Simulation summary

crystal, symmetry, case, functional, remark, result
GaLuSe2, "R-3m, no. 166", -, WC, -, lowest q = 0 optical phonon frequency ν_opt (minus sign if imaginary) 63.76 cm⁻¹
CdHg4Se2Te3, "I-4m2, no. 119", -, Stillinger-Weber (force field), -, Hill shear modulus 16.90 GPa; Hill-averaged Young's modulus 45.15 GPa; c11 70.40 GPa; c12 29.67 GPa; c13 37.26 GPa; c33 62.27 GPa
H6LuRh, "R-3m, no. 166", with the lattice vectors of LaRhH6, DFT-PBEsol, -, computed electronic band gap 1.15 eV
CoNiZr2, "P21/m, no. 11", "biaxial ε∥ = +0.5%, (001) plane", DFT-PBEsol, -, computed electronic band gap 0.00 eV
chalcopyrite zinc silicon nitride, -, -, PET-MAD-S 1.6 (machine-learned potential), -, formation enthalpy -1.00 eV per atom
MoSi2Ta3, "Fmm2, no. 42", -, DFT-r2SCAN, -, electron-phonon resistivity at 300 K 51.4 uOhm cm
HP3-silicon(IV) sulfide, -, -, PET-MAD-S 1.6 (machine-learned potential), -, directionally averaged lattice thermal conductivity κL at 300 K 12.70 W m⁻¹ K⁻¹; in-plane (⊥ c) lattice thermal conductivity at 300 K 11.43 W m⁻¹ K⁻¹; lattice contribution to the c-axis thermal conductivity at 300 K 15.25 W m⁻¹ K⁻¹; Tr(κL)/3 at 300 K with zero isotopic mass variance 12.91 W m⁻¹ K⁻¹
Ge3Si3Sn2, "Pm, no. 6", -, DFT-HSE06, -, formation enthalpy 0.09 eV per atom
CSnTi2, "R-3m, no. 166", -, DFT-r2SCAN, -, atomic volume 15.1 Å^3/atom
HfMo3C4, Cmmm, on the lattice of HfTa3C4, DFT-r2SCAN, -, electronic density of states near the Fermi level (within about 0.2 eV) 0.567 states/eV per atom
Fe2GeSi, "P4/mmm, no. 123", -, DFT-PBEsol, -, computed electronic band gap 0.00 eV
Pt3TeS5, Cm, -3% uniaxial strain along [010], rVV10, -, atomic volume 20.7 Å^3/atom
Sc5InN6, Pmmm, -, DFT-PBEsol, doubtful, conduction-band effective mass 0.24 m_e
Ca4H6BrCl, C2/m, -, DFT-HSE06, doubtful: it includes the strain energy of another functional's geometry, "E_mix (ref. Ca2H3Br and Ca2H3Cl, both P-3m1) 2.601 meV/atom"
Cd3S3TeZn, "P3m1, no. 156", -, DFT (LDA), -, Hill shear modulus 17.00 GPa; Hill-averaged Young's modulus 46.59 GPa; c11 80.70 GPa; c12 48.00 GPa; c13 43.51 GPa; c33 110.0 GPa
MoFe2ScN, P4/mmm, -, mBEEF, not the ground state, net magnetization 0.82 μ_B/atom